We ran r2SCAN+rVV10 on Ba2CuSn3 (Fmmm, no. 69) and found that its density is 5.97 g/cm³, its energy above competing phases is 8 meV/atom, its cohesive energy is 3.81 eV/atom and its states at Fermi level is 0.21 per eV per atom.
We ran r2SCAN+rVV10 on Sr2RhO3 (Immm) and found that its density is 6.09 g/cm³, its energy above competing phases is 19 meV/atom and its cohesive energy is 5.37 eV/atom.
We ran GGA-PBEsol on Zr2SnN (P63/mmc, no. 194) and found that its density is 7.76 g/cm³, its energy above competing phases is 15 meV/atom and its states at Fermi level is 0.41 per eV per atom.
We ran r2SCAN+rVV10 on Mn2V3O8 (C2/m, no. 12) and found that its density is 4.73 g/cm³, its energy above competing phases is 34 meV/atom and its cohesive energy is 5.90 eV/atom.
We ran r²SCAN on BaZn2O3 (Cmc21) and found that its density is 5.87 g/cm³, its energy above competing phases is 8 meV/atom and its cohesive energy is 4.30 eV/atom.
When double perovskite Ca2ScTaO6 is calculated with r²SCAN, the density is 5.48 g/cm³, the energy above competing phases is -31 meV/atom and the cohesive energy is 6.82 eV/atom.
When AgInSeS (Cc, no. 9) is calculated with r2SCAN+rVV10, the density is 5.37 g/cm³, the energy above competing phases is 4 meV/atom and the cohesive energy is 3.41 eV/atom.
We ran r2SCAN+rVV10 on Au4InSb3 (Cmmm, no. 65) and found that its density is 11.62 g/cm³, its energy above competing phases is 52 meV/atom, its cohesive energy is 3.34 eV/atom and its states at Fermi level is 0.41 per eV per atom.
When Mg2RuH6 (Fm-3m, no. 225) is calculated with r2SCAN+rVV10, the density is 3.62 g/cm³, the energy above competing phases is -103 meV/atom and the cohesive energy is 3.11 eV/atom.
When K2CdGeS4 (I-42m, no. 121) is calculated with r2SCAN+rVV10, the density is 3.40 g/cm³, the energy above competing phases is -5 meV/atom and the cohesive energy is 3.48 eV/atom.
We ran r2SCAN+U on MgV4O10 (P-1, no. 2) and found that its density is 3.54 g/cm³ and its energy above competing phases is 20 meV/atom.
We ran r²SCAN on Ba2Sr2CaTi5O15 (Pm) and found that its density is 5.23 g/cm³, its energy above competing phases is 17 meV/atom and its cohesive energy is 6.45 eV/atom.
We ran r²SCAN on KAs (P212121) and found that its density is 3.02 g/cm³, its energy above competing phases is -24 meV/atom and its cohesive energy is 2.45 eV/atom.
We ran r2SCAN+rVV10 on NdScSe3 (Pnma) and found that its density is 5.81 g/cm³ and its energy above competing phases is 179 meV/atom.
We ran r2SCAN+rVV10 on Y3Pd2Au3 (P4/mmm, no. 123) and found that its density is 10.93 g/cm³, its energy above competing phases is 33 meV/atom, its cohesive energy is 5.06 eV/atom and its states at Fermi level is 0.42 per eV per atom.
When PbTi2O6 (C2/m, no. 12) is calculated with r²SCAN, the density is 6.10 g/cm³, the energy above competing phases is 17 meV/atom and the cohesive energy is 5.77 eV/atom.
When In2TiF6 (P-3m1) is calculated with r²SCAN, the density is 4.49 g/cm³, the energy above competing phases is 24 meV/atom and the cohesive energy is 4.51 eV/atom.
When Zr2RuGa3 (Cm) is calculated with r²SCAN, the density is 7.84 g/cm³, the energy above competing phases is 86 meV/atom, the cohesive energy is 4.95 eV/atom and the states at Fermi level is 0.49 per eV per atom.
When Bi3AsTe2 (C2/c) is calculated with r2SCAN+rVV10, the density is 8.60 g/cm³, the energy above competing phases is 121 meV/atom, the cohesive energy is 2.67 eV/atom and the states at Fermi level is 0.47 per eV per atom.
We ran r²SCAN on Sr5Hg2 (C2/c) and found that its density is 4.67 g/cm³, its energy above competing phases is -6 meV/atom, its cohesive energy is 1.78 eV/atom and its states at Fermi level is 0.82 per eV per atom.
We ran r²SCAN on AcHf2N3 (Immm, no. 71) and found that its density is 11.68 g/cm³, its energy above competing phases is -5 meV/atom, its cohesive energy is 6.82 eV/atom and its states at Fermi level is 0.28 per eV per atom.
When AgInGeSe4 (I-4, no. 82) is calculated with r2SCAN+rVV10, the density is 5.59 g/cm³, the energy above competing phases is -16 meV/atom and the cohesive energy is 3.39 eV/atom.
We ran r2SCAN+rVV10 on BaVTeO6 (P-31c, no. 163) and found that its density is 5.17 g/cm³, its energy above competing phases is 59 meV/atom and its cohesive energy is 5.24 eV/atom.
When YSi3 (I4/mmm, no. 139) is calculated with r²SCAN, the density is 4.07 g/cm³, the energy above competing phases is 161 meV/atom, the cohesive energy is 4.85 eV/atom and the states at Fermi level is 0.34 per eV per atom.
When Sr3Ga2O6 (Cmc21, no. 36) is calculated with r²SCAN, the density is 5.01 g/cm³, the energy above competing phases is 36 meV/atom and the cohesive energy is 5.18 eV/atom.
We ran r2SCAN+rVV10 on Zn2GeTe4 (I-42m, no. 121) and found that its density is 5.59 g/cm³, its energy above competing phases is 17 meV/atom and its cohesive energy is 2.78 eV/atom.
We ran r²SCAN on Pd4Cu (I4/m) and found that its density is 11.34 g/cm³, its energy above competing phases is 8 meV/atom, its cohesive energy is 4.10 eV/atom and its states at Fermi level is 0.97 per eV per atom.
We ran r2SCAN+U on GdFeO3-type YVO3 and found that its density is 5.53 g/cm³ and its energy above competing phases is -48 meV/atom.
When Gd5Te7 (P-1, no. 2) is calculated with r²SCAN, the density is 6.63 g/cm³, the energy above competing phases is 1 meV/atom, the cohesive energy is 4.65 eV/atom and the states at Fermi level is 0.32 per eV per atom.
We ran r2SCAN+U on Li2MnTi3O8 (P31c, no. 159) and found that its density is 3.78 g/cm³ and its energy above competing phases is 33 meV/atom.
When CuHg2GaS4 (I-42m, no. 121) is calculated with r2SCAN+rVV10, the density is 6.33 g/cm³, the energy above competing phases is 37 meV/atom and the cohesive energy is 3.06 eV/atom.
When TaCo2Al5 (I4/mmm) is calculated with r²SCAN, the density is 6.68 g/cm³, the energy above competing phases is 25 meV/atom, the cohesive energy is 4.85 eV/atom and the states at Fermi level is 0.14 per eV per atom.